1. single Li adatom on free-standing graphene containing a reconstructed V2(555-777) divacancy: RPBE on r2SCAN+rVV10 geometries (remark: the same calculation in r2SCAN+rVV10 missed its lab check) adsorption energy at the most stable site, relative to the isolated atom (positive = bound) 2.22 eV, transition-state energy for penetration relative to the free atom 0.74 eV, most favorable site energy, adatom on the perfect sheet as reference -1.19 eV, energy at the through-sheet saddle point with respect to an adatom on the defect-free sheet 1.77 eV
2. hydroxylated β-Ga2O3 substrate, (010) face, OH site density 5.8 nm^-2 (terminal) and 5.8 nm^-2 (bridging), reaction O-GaMe2* + N2O → O-GaMe(OMe)* + N2 (oxidant's insertion; following O-H* + GaMe3 → O-GaMe2* + CH4; the grafted Ga is bonded to one O and one OH of the surface), 1.37 nm² cell: rev-vdW-DF2//r2SCAN+rVV10 (remark: not checked against measurements) adsorption energy before reaction (negative if bound) -0.29 eV, reaction energy with both reactants and products at infinite separation -2.73 eV, reaction energy from separated reactants to separated products, best site found -3.13 eV, E_rxn with the gaseous product still adsorbed, relative to the separated reactants -2.84 eV, energy needed to release the adsorbed product into the gas phase 0.11 eV
3. amorphous TiO2 with 4.1×10¹⁴ OH/cm², reaction O-H* + MoCl5 → O-MoCl4* + HCl at a full inhibitor layer of 3-hexyne (bound by hexyne + H* → C6H11*; 2.7 per nm²), less one molecule per cell,, 1.46 nm² cell: r2SCAN+rVV10 (remark: not checked against measurements; one patch of a glass that a learned potential made; the separated products may be too high) reaction energy to the fully separated products, referenced to the separated reactants -0.57 eV
4. F_O in a-InGaZnO4, at an O site originally bonded to Ga at 1.85 Å, Zn at 2.05 Å, In at 2.16 Å, In at 2.55 Å: hybrid DFT (HSE06) (remark: a learned potential made the glass; not checked against measurements; one site in one model) ΔE_rxn of O vacancy filling (½F2 reference, charge 0 → +1, E_F = E_C, negative when favored) -4.68 eV, ΔE_rxn of O vacancy filling (½F2 reference, charge +2 → +1, E_F = E_C, negative when favored) -4.66 eV
5. the reaction Si2H6* + F* → SiH3SiH2* + HF* on Si-terminated Mo3Si(110): harmonic transition-state theory on RPBE//rev-vdW-DF2 (remark: an adsorbate has partly split) log10 of the forward rate coefficient in s⁻¹ per surface site at 200 °C, for unit coverages of the reactants -1.0, log10 of the forward rate coefficient in s⁻¹ per surface site at 300 °C, for unit coverages of the reactants 1.5, log10 of the forward rate coefficient in s⁻¹ per surface site at 400 °C, for unit coverages of the reactants 3.2, log10 of the reverse reaction rate per site in s⁻¹ at unit coverages and 300 °C 6.2
6. bare Cu2O(111), surface O atom (bonded to 4 Cu; 2.5 Å below the surface's top heavy atom; one of 4 alike): r2SCAN on r2SCAN+rVV10 geometries (remark: another termination may be more stable; the surface is metastable, as it has a lower form) O Bader charge (ground state) -1.09 e, Q_Bader of O (final state, incl. core-hole charge) -0.75 e
7. B2 on Al-terminated Al3Ti(110): optB88-vdW//rev-vdW-DF2 (remark: the same calculation in rev-vdW-DF2 missed its lab check) formation energy w.r.t. BH3(g) + H2(g) -1.23 eV
8. gaseous tBuSH, name: tert-butanethiol: binary-encounter-Bethe (BEB) theory on Hartree-Fock orbitals with an ωB97M-V threshold (remark: not checked against measurements) k_iz (Maxwellian, T_e = 2 eV) 3.8e-16 m³/s, k_iz (Maxwellian, T_e = 3 eV) 2.9e-15 m³/s, k_iz (Maxwellian, T_e = 5 eV) 1.9e-14 m³/s, k_iz (Maxwellian, T_e = 10 eV) 9.9e-14 m³/s
9. reaction Ru(C2H5)Cp(CO)2(g) + 7 HCOOH(g) → Ru(s) + 16 CO(g) + 12 H2(g): ωB97M(2) with measured sublimation enthalpies (remark: the same calculation in ωB97M-V missed its lab check) 298 K reaction enthalpy 11.99 eV
10. Mo(110) with half a monolayer of O adsorbed at three-fold hollows in a (2×1) pattern, surface O atom (bonded to 3 Mo, and to Mo of the adsorbate; 0.1 Å above the adsorbate-free surface's top heavy atom) beside reacted Mo(CO)6 (split into C5MoO5 (on Mo and O) and CO (on Mo)), coverage 0.89 per nm²: RPBE ΔSCF on r2SCAN+rVV10 geometries (remark: its lab check passed, but had no case like this; other products may be lower) Fermi-referenced O 1s XPS binding energy calibrated to a single measured peak 530.84 eV
11. F-loss channel forming AlF2(C2H4)⁻ in DEA to gaseous AlF3(C2H4): r2SCAN-D4//ωB97X-D3(BJ) (remark: not checked against measurements) thermochemical reaction threshold ΔE(0 K) 4.41 eV
12. gaseous Cu(nacnac)(py), nacnac: N,N'-dimethyl-2,4-pentanediiminato, py: pyridine: PBE0-D3(BJ) magnitude of the dipole moment 4.40 D, E(HOMO) -4.64 eV, calculated frontier orbital energy gap 3.23 eV, ZPE 745.8 kJ/mol, standard molar entropy at 298 K 561 J/(mol K), harmonic IR peak position of the most intense band 1543 cm⁻¹